compound  space group  system  method  result
HgZn3Se4  P-43m  -  r2SCAN+rVV10  density 6.18 g/cm³; energy above the convex hull of competing phases 20 meV per atom; E_coh 2.74 eV/atom
Cu2SeS3  P21  -  r2SCAN+rVV10  modulus of rigidity (G) 37 GPa; elastic modulus (E) 98 GPa
ScZr2Nb12  I4/mmm  -  r²SCAN  volume 19 Å³/atom
NbMoO4  P-421m  -  r2SCAN+U  B_0 219 GPa
KNa11Al4F24  R3  -  r²SCAN  density 2.95 g/cm³; energy above the convex hull of competing phases 18 meV per atom; E_coh 4.60 eV/atom
PtZr4N3  P63/mmc  -  r²SCAN  volume 14 Å³/atom
Ba2HgMoO6  I4/m  -  r2SCANh  theoretical smallest valence-to-conduction band separation at the same k-point 3.23 eV; theoretical fundamental gap including spin–orbit effects 2.73 eV; density 7.46 g/cm³; energy above the convex hull of competing phases 82 meV per atom
RbBiInF6  F-43m  -  r²SCAN  charge-current spin polarization P_j (majority spin positive) 0.00 %; ω_p,min over all directions 2.41 eV; plasma frequency maximized over polarization directions 2.41 eV; resistivity–mean free path product 33.9 10⁻¹⁶ Ω m²; best-axis ρλ product 33.9 10⁻¹⁶ Ω m²; ρλ along the worst axis 33.9 10⁻¹⁶ Ω m²
SrGa2  P6/mmm  spin-orbit: if heavy  phonons alone in r2SCAN, at 300 K  r2SCAN electron-phonon resistivity at 300 K, SOC-corrected where applicable 27.58 micro-ohm cm; electronic mean free path ℓ at T = 300 K from r²SCAN, with any spin–orbit coupling correction included 8.2 nm
Na2Sr2N  P-3m1  -  r²SCAN  TDDFT absorption depth at 30.4 nm 38.2 nm; TDDFT absorption depth at 58.4 nm 31.9 nm; reflectivity at 30.4 nm (TDDFT) 0.27 %; reflectivity at 58.4 nm (TDDFT) 0.60 %
NaTh2Si6N11  P4bm  (110) surface  r²SCAN  E_vac − E_VBM 3.6 eV
LaIr2BeSi  I4mm  -  r²SCAN  volume 17 Å³/atom